Simulation summary

r²SCAN run on an O vacancy with added F near the interface of amorphous HfO2 on amorphous InGaZnO4, 0.0 Å into the amorphous HfO2 from interface 1 (remark: one site in one model; includes a wider rearrangement of the stack; a lower structure may be missing; not checked against measurements) finished: binding energy (positive if bound) relative to interstitial F 5.5 Å into the amorphous HfO2 (Fermi level at the VBM of amorphous InGaZnO4) = 1.02 eV, binding energy (positive if bound) relative to interstitial F 5.5 Å into the amorphous HfO2 (Fermi level at mid-gap of amorphous InGaZnO4) = 1.02 eV